r2SCAN+rVV10 gives the etch step CHF3(g) → CHF2 (on 2 Ru) + F (on 1 Ru) (CHF3 breaking its C-F bond) on Ru (0001) surface, no adsorbates (A = 1.01 nm² per surface cell) (remark: not checked against measurements; a lower path may exist; its electronic state is in doubt) an intrinsic barrier from the adsorbed state of 1.67 eV, a ΔETS (relative to the separated reactants) of 1.40 eV, a reverse activation energy of 2.19 eV and a highest overall barrier between any state and a later state on the energy profile of 1.67 eV. PBE0-D3(BJ) on r2SCAN+rVV10 geometries predicts that the reaction Al-O + NH3 → Al-NH2 + H-O of one molecule with one Al-O bond in amorphous Al3O3N network (O bound to 3 Al is displaced from Al with 3 O and 2 N ligands, at a single representative 1.98 Å bond forming Al–O–Al angles of 88° and 123°) (remark: barely checked against measurements; a learned potential made the glass; other bonds change too; probably about 0.2 eV too low, to judge by coupled cluster on molecules; the search is unsure in glasses with a metal; next to no barrier is left with zero-point energy) has an activation energy relative to the molecule's lowest-energy state next to the bond of 0.06 eV. r2SCAN+rVV10 predicts that the ligand transfer F* + AlH(CH3)2 → H* + AlF(CH3)2, which hands H to a top La atom (originally bonded to 9 F) on (0001) LaF3 (A = 1.33 nm² per surface cell) (remark: this method missed its lab check on barriers; a higher saddle may lie on the way; a lower path may exist; other bonds change too; the barrier may be largely the molecule's release from another site; the saddle may be that of another motion) has an intrinsic barrier from the adsorbed state of 0.90 eV, a ΔETS (relative to the separated reactants) of -0.91 eV, a reverse activation energy from the adsorbed products of 0.32 eV and an Ea,overall (largest rise from any state to a later one, incl. desorption) of 2.32 eV. HSE06-D3(BJ)//r2SCAN+rVV10 gives the etch step *AlF + *O + HF(g) + HF(g) → *AlF-F + *O-H + HF(g) (HF splitting its H-F bond over AlF and O, with a second HF as the proton's relay) on a-Al2O3 with 7.2 F atoms/nm² (at a site with one Al, initially bonded to F at 1.78 Å and to O at 1.80, 1.88, 1.88 and 1.88 Å, 1.11 nm² cell) (remark: not checked against measurements; a higher saddle may lie on the way; a lower path may exist; one patch of a glass that a learned potential made; one site of one small amorphous model; the surface is metastable, as it has a lower form) a ΔE‡ relative to the adsorbed reactants of 0.61 eV, a ΔETS vs. isolated reactants of -1.37 eV and a reverse activation energy relative to the adsorbed products of 0.39 eV. r2SCAN+rVV10 predicts that the etch step (*O)SiF3 + HF(g) + MeOH(g) → *OH + CH3OH(g) + SiF4(g) (HF breaking the last Si-O back bond, with MeOH as the proton's relay; once the site has reacted with 2 HF) on α-cristobalite SiO2(101) with 4.9 single silanols per nm² (1.63 nm² cell) (remark: this method missed its lab check on barriers; the saddle may be that of another motion) has a ΔE‡ relative to the adsorbed reactants of 0.57 eV, a ΔETS vs. isolated reactants of -0.85 eV, a reverse activation energy relative to the adsorbed products of 0.46 eV and an effective activation energy Ea,eff (largest rise from any state to any subsequent state, desorption included) of 1.32 eV. HSE06-D3(BJ)//r2SCAN+rVV10 gives the reaction O-H* + WF6 → O-WF5* + HF (first ligand exchange) on hydroxylated rutile SnO2(110) (4.7 terminal OH nm⁻², 4.7 bridging OH nm⁻²) (lateral cell area of 1.29 nm²) (remark: r2SCAN+rVV10 missed its lab check on barriers; sensitive to the slab's thickness) an Ea from an intermediate of 0.70 eV, an energy of the transition state above the separated reactants of -0.46 eV, a ΔE‡_rev (referenced to an intermediate) of 0.83 eV and an Ea,overall incl. desorption (largest energy increase from any state to a later one) of 0.94 eV. RPBE//r2SCAN+rVV10 gives the etch step (*N)2(*NH)TiF + HF(g) → (*N)2TiF2···*NH2 (HF adding across the Ti-N back bond (to *NH); Ti in place of the reacting Si atom) on β-Si3N4(0001) (NH2: 6.0 nm⁻², NH: 6.0 nm⁻²) (1.50 nm² slab model) (remark: r2SCAN+rVV10 missed its lab check on barriers) a ΔE‡ relative to the adsorbed reactants of 0.81 eV, a ΔETS vs. isolated reactants of 0.40 eV and a reverse activation energy of 0.74 eV. HSE06-D3(BJ)//r2SCAN+rVV10 with a CCSD(T) cluster correction gives the reaction SbH3(g) → SbH2* + H* (dissociative adsorption) at the two atoms of the upper terrace's last dimer (bare Si and bare Si) on otherwise H-covered Si(001)-2×1 with rebonded SB steps (4.73 nm² cell) (remark: r2SCAN+rVV10 missed its lab check on barriers; a barrierless path may exist; a lower path may exist) a forward reaction barrier from the adsorbed state of 0.16 eV, an energy of the transition state above the separated reactants of -0.07 eV, a reverse activation energy of 2.55 eV and an energetic span δE, max(Ej − Ei) with state j after state i of 0.16 eV.